Calculated properties

r2SCAN+rVV10 predicts that orthorhombic Mn3SeS2 [Imm2, no. 44] (remark: or more) has a largest principal effective mass of holes of 50 m0. r2SCAN+rVV10 gives Mg5SnSb2 [R-3m] a largest principal effective mass of holes of 0.65 m0, an energy separation between the highest and second-highest valence bands at the VBM k-point of 0.02 eV, a smallest splitting between the lowest and next conduction bands near the conduction band minimum of 0.78 eV, a minimum splitting between the top two valence bands near the VBM of 0.00 eV and a conduction-band complexity factor of 3.6. r2SCAN+rVV10 predicts that CuPt-type In0.5Al0.5P has a largest principal effective mass of holes of 1.64 m0, an energy separation between the highest and second-highest valence bands at the VBM k-point of 0.00 eV, a smallest splitting between the lowest and next conduction bands near the conduction band minimum of 0.53 eV and a minimum splitting between the top two valence bands near the VBM of 0.00 eV. r2SCAN+rVV10 predicts that rhombohedral caesium tin chloride [R-3c, no. 167] has a largest principal effective mass of holes of 0.13 m0, an energy separation between the highest and second-highest valence bands at the VBM k-point of 3.00 eV, a smallest splitting between the lowest and next conduction bands near the conduction band minimum of 0.06 eV, a minimum splitting between the top two valence bands near the VBM of 3.00 eV and a largest effective mass of either carrier type along any direction of 0.48 m0. r2SCAN+rVV10 gives monoclinic potassium bismuth disulfide [C2/c, no. 15] a largest principal effective mass of holes of 3.31 m0, an energy separation between the highest and second-highest valence bands at the VBM k-point of 0.34 eV, a smallest splitting between the lowest and next conduction bands near the conduction band minimum of 0.00 eV, a minimum splitting between the top two valence bands near the VBM of 0.26 eV and a max(⟨me*⟩, ⟨mh*⟩) of 1.25 m0. r2SCAN gives tetragonal Mg2MnSbN [P4/mmm, no. 123] a largest principal effective mass of holes of 0.71 m0, an energy separation between the highest and second-highest valence bands at the VBM k-point of 0.52 eV, a smallest splitting between the lowest and next conduction bands near the conduction band minimum of 0.36 eV and a minimum splitting between the top two valence bands near the VBM of 0.44 eV. r2SCAN gives rhombohedral silver chromium disulfide [R3m, no. 160] a largest principal effective mass of holes of 2.61 m0, an energy separation between the highest and second-highest valence bands at the VBM k-point of 0.00 eV, a smallest splitting between the lowest and next conduction bands near the conduction band minimum of 0.45 eV and a minimum splitting between the top two valence bands near the VBM of 0.00 eV. r2SCAN+rVV10 predicts that orthorhombic indium oxide chloride [Pmmn, no. 59] has a largest principal effective mass of holes of 15.4 m0, an energy separation between the highest and second-highest valence bands at the VBM k-point of 0.00 eV, a smallest splitting between the lowest and next conduction bands near the conduction band minimum of 2.57 eV, a minimum splitting between the top two valence bands near the VBM of 0.00 eV, a smallest principal electron effective mass in the layer plane of 0.30 m0 and an in-plane electron mass anisotropy m*_max/m*_min of 1.1. r2SCAN+rVV10 gives rhombohedral MgMnCl6 [R3, no. 146] a largest principal effective mass of holes of 7.84 m0, an energy separation between the highest and second-highest valence bands at the VBM k-point of 0.09 eV, a smallest splitting between the lowest and next conduction bands near the conduction band minimum of 0.02 eV and a minimum splitting between the top two valence bands near the VBM of 0.01 eV. r2SCAN gives rocksalt magnesium telluride a largest principal effective mass of holes of 0.585 m0 and an energy separation between the highest and second-highest valence bands at the VBM k-point of 0.00 eV. r2SCAN gives Li8PbO6 [R-3] a largest principal effective mass of holes of 5.14 m0, an energy separation between the highest and second-highest valence bands at the VBM k-point of 0.19 eV, a smallest splitting between the lowest and next conduction bands near the conduction band minimum of 4.60 eV and a minimum splitting between the top two valence bands near the VBM of 0.00 eV. a calculation of effective masses (r2SCAN on HSE06's structure, without spin-orbit coupling) gives monoclinic Rb2Cu2ZrS4 [C2/m, no. 12] (remark: or more) a largest principal effective mass of holes of 50 m0. r2SCAN+rVV10 gives ordered chalcopyrite zinc tin diphosphide a largest principal effective mass of holes of 0.41 m0, an energy separation between the highest and second-highest valence bands at the VBM k-point of 0.00 eV, a smallest splitting between the lowest and next conduction bands near the conduction band minimum of 0.21 eV, a minimum splitting between the top two valence bands near the VBM of 0.00 eV, an absolute CBM offset between spin channels of 0.00 eV and an energy separation between the VBM and the opposite-spin valence band edge of 0.00 eV. r2SCAN+rVV10 gives trigonal Tl6O2Se [P31m, no. 157] a largest principal effective mass of holes of 0.49 m0, an energy separation between the highest and second-highest valence bands at the VBM k-point of 0.66 eV, a smallest splitting between the lowest and next conduction bands near the conduction band minimum of 0.32 eV, a minimum splitting between the top two valence bands near the VBM of 0.55 eV and an electron effective mass averaged in the layer plane of 0.31 m0. r2SCAN+rVV10 gives Tl4I3Br [Im-3m] a largest principal effective mass of holes of 0.59 m0, an energy separation between the highest and second-highest valence bands at the VBM k-point of 0.00 eV, a smallest splitting between the lowest and next conduction bands near the conduction band minimum of 0.00 eV, a minimum splitting between the top two valence bands near the VBM of 0.00 eV, a largest effective mass of either carrier type along any direction of 0.59 m0 and a larger of the electron and hole density-of-states effective masses of 1.46 m0. r2SCAN+rVV10 gives ZrCuSiAs-type LaZnAsO [P4/nmm] a largest principal effective mass of holes of 1.93 m0, an energy separation between the highest and second-highest valence bands at the VBM k-point of 0.00 eV, a smallest splitting between the lowest and next conduction bands near the conduction band minimum of 0.70 eV and a minimum splitting between the top two valence bands near the VBM of 0.00 eV. r2SCAN+rVV10 gives rhombohedral BaCS3 [R3m, no. 160] a largest principal effective mass of holes of 2.04 m0, an energy separation between the highest and second-highest valence bands at the VBM k-point of 0.53 eV, a smallest splitting between the lowest and next conduction bands near the conduction band minimum of 1.74 eV and a smallest vertical energy distance from the hole band to the next band near the VB edge of 0.47 eV. r2SCAN+rVV10 predicts that monoclinic ordered BiI0.5Br0.5 [C2/m, no. 12] has a largest principal effective mass of holes of 1.73 m0, an energy separation between the highest and second-highest valence bands at the VBM k-point of 0.44 eV, a smallest splitting between the lowest and next conduction bands near the conduction band minimum of 0.36 eV, a minimum splitting between the top two valence bands near the VBM of 0.35 eV and a max(⟨me*⟩, ⟨mh*⟩) of 0.48 m0. r2SCAN gives monoclinic Ca2Fe2N3 [C2/m, no. 12] a largest principal effective mass of holes of 4.34 m0, an energy separation between the highest and second-highest valence bands at the VBM k-point of 0.71 eV, a smallest splitting between the lowest and next conduction bands near the conduction band minimum of 0.05 eV, a minimum splitting between the top two valence bands near the VBM of 0.56 eV, an absolute CBM offset between spin channels of 0.00 eV and an energy separation between the VBM and the opposite-spin valence band edge of 0.00 eV. r2SCAN gives Ca6GeN2Se [Cmmm] a largest principal effective mass of holes of 0.86 m0, a density of states effective mass of holes mdh of 0.42 m0, an energy separation between the highest and second-highest valence bands at the VBM k-point of 0.10 eV and a minimum splitting between the top two valence bands near the VBM of 0.03 eV. r2SCAN gives orthorhombic LuTeCl [Pmmn, no. 59] a largest principal effective mass of holes of 10.69 m0, an energy separation between the highest and second-highest valence bands at the VBM k-point of 0.97 eV, a smallest splitting between the lowest and next conduction bands near the conduction band minimum of 0.00 eV, a minimum splitting between the top two valence bands near the VBM of 0.88 eV and a r2SCAN hole effective mass averaged in the layer plane of 0.29 m0. r2SCAN+rVV10 predicts that monoclinic InSe [C2/m] has a largest principal effective mass of holes of 1.14 m0, an energy separation between the highest and second-highest valence bands at the VBM k-point of 1.24 eV, a smallest splitting between the lowest and next conduction bands near the conduction band minimum of 1.17 eV, a minimum splitting between the top two valence bands near the VBM of 0.88 eV and a max(⟨me*⟩, ⟨mh*⟩) of 0.34 m0. Experimentally, InSe (hexagonal) has a hole mass of 0.5 m_e (in the basal plane). r2SCAN+rVV10 gives caesium silver antimony bromide double perovskite [Fm-3m, no. 225] a largest principal effective mass of holes of 0.36 m0, an energy separation between the highest and second-highest valence bands at the VBM k-point of 1.18 eV, a smallest splitting between the lowest and next conduction bands near the conduction band minimum of 2.17 eV, a minimum splitting between the top two valence bands near the VBM of 1.08 eV, a largest effective mass of either carrier type along any direction of 0.36 m0 and a larger of the electron and hole density-of-states effective masses of 1.01 m0. r2SCAN gives monoclinic CaAl2SiO6 [P21/c, no. 14] a largest principal effective mass of holes of 16.72 m0, an energy separation between the highest and second-highest valence bands at the VBM k-point of 0.12 eV, a smallest splitting between the lowest and next conduction bands near the conduction band minimum of 1.40 eV, a minimum splitting between the top two valence bands near the VBM of 0.00 eV, an absolute CBM offset between spin channels of 0.00 eV and an energy separation between the VBM and the opposite-spin valence band edge of 0.00 eV. r2SCAN gives delafossite LuAgO2 a largest principal effective mass of holes of 1.18 m0, an energy separation between the highest and second-highest valence bands at the VBM k-point of 0.69 eV, a smallest splitting between the lowest and next conduction bands near the conduction band minimum of 3.86 eV, a minimum splitting between the top two valence bands near the VBM of 0.59 eV, an absolute CBM offset between spin channels of 0.00 eV and an energy separation between the VBM and the opposite-spin valence band edge of 0.00 eV. r2SCAN gives tetragonal manganese germanium diarsenide [I-42d, no. 122] a largest principal effective mass of holes of 1.49 m0, an energy separation between the highest and second-highest valence bands at the VBM k-point of 0.00 eV, a smallest splitting between the lowest and next conduction bands near the conduction band minimum of 0.06 eV and a minimum splitting between the top two valence bands near the VBM of 0.00 eV. r2SCAN+rVV10 predicts that tetragonal ordered TlI0.5Cl0.5 [P4/mmm, no. 123] has a largest principal effective mass of holes of 0.65 m0, an energy separation between the highest and second-highest valence bands at the VBM k-point of 0.48 eV, a smallest splitting between the lowest and next conduction bands near the conduction band minimum of 0.12 eV, a minimum splitting between the top two valence bands near the VBM of 0.21 eV and a max(⟨me*⟩, ⟨mh*⟩) of 0.56 m0. r2SCAN+rVV10 predicts that tetragonal Li2BaSnS4 [I-42m, no. 121] has a largest principal effective mass of holes of 1.74 m0, an energy separation between the highest and second-highest valence bands at the VBM k-point of 0.47 eV, a smallest splitting between the lowest and next conduction bands near the conduction band minimum of 1.56 eV and a minimum splitting between the top two valence bands near the VBM of 0.34 eV. r2SCAN+rVV10 gives trigonal Sr2MgH6 [P-3m1, no. 164] a largest principal effective mass of holes of 2.11 m0, an energy separation between the highest and second-highest valence bands at the VBM k-point of 1.08 eV, a smallest splitting between the lowest and next conduction bands near the conduction band minimum of 0.91 eV and a minimum splitting between the top two valence bands near the VBM of 0.29 eV. r2SCAN+rVV10 gives orthorhombic ZnBe2I4Br2 [Ibam, no. 72] a largest principal effective mass of holes of 34.48 m0, an energy separation between the highest and second-highest valence bands at the VBM k-point of 0.14 eV, a smallest splitting between the lowest and next conduction bands near the conduction band minimum of 0.41 eV, a minimum splitting between the top two valence bands near the VBM of 0.00 eV, an absolute CBM offset between spin channels of 0.00 eV and an energy separation between the VBM and the opposite-spin valence band edge of 0.00 eV. r2SCAN+rVV10 gives NaLiBa2Bi2 [P-6m2] a largest principal effective mass of holes of 0.51 m0, an energy separation between the highest and second-highest valence bands at the VBM k-point of 0.31 eV, a smallest splitting between the lowest and next conduction bands near the conduction band minimum of 0.88 eV, a minimum splitting between the top two valence bands near the VBM of 0.22 eV, a max(⟨me*⟩, ⟨mh*⟩) of 0.34 m0 and a contrast between electron and hole directions of 12.0. r2SCAN gives BaPb2O3 [R-3m] a largest principal effective mass of holes of 1.20 m0, an energy separation between the highest and second-highest valence bands at the VBM k-point of 0.77 eV, a smallest splitting between the lowest and next conduction bands near the conduction band minimum of 0.00 eV, a minimum splitting between the top two valence bands near the VBM of 0.69 eV, an absolute CBM offset between spin channels of 0.00 eV and an energy separation between the VBM and the opposite-spin valence band edge of 0.00 eV.